First-principles data

1T-zirconium ditelluride, Pd_{Zr} defect, 1 in 9 by r2SCAN+SOC (remark: doubtful: it includes the strain energy of another functional's geometry) -> substitution energy 3.06 eV
Ti-Al compound Ti4Al (Imma), (100) surface plane, 8.8 Å film by PBEsol -> surface energy 2.06 J/m²
Ir-Co-Ru compound Ir12CoRu2 (I4/m) by BEEF-vdW -> net magnetic moment 0.10 μB per atom
ordered In0.5Ga0.5As (R-3m), B_{Ga} defect, 1 in 7 by PBEsol -> density of states within about 0.4 eV of the Fermi level 0.361 states/eV per atom
Co-Pd-Ni compound Co2PdNi6 (C2/m), (001) surface plane, 7.1 Å film by HSE06 (remark: doubtful) -> work function 3.84 eV
Ni2As (nickel arsenide) (Fm-3m), (111) surface plane, 9.3 Å film by BLYP -> work function 4.43 eV
Mg-Sc-Pd-Au compound Mg3Sc3Pd2Au (P-62m), (10-10) surface plane, 18.7 Å film by r2SCAN+SOC -> work function 3.42 eV
SrBi2O6 (P-31m), Hf substituting for Bi, 1 in 6 by HSE06 -> calculated widest gap near the Fermi level 2.357 eV, calculated gap between filled and empty levels 0.000 eV, net spin moment of the cell 1 μB, largest spin moment on one atom 0.156 μB [experiment: undoped SrBi2O6 (P-31m): optical gap 2.0 eV (diffuse reflectance)]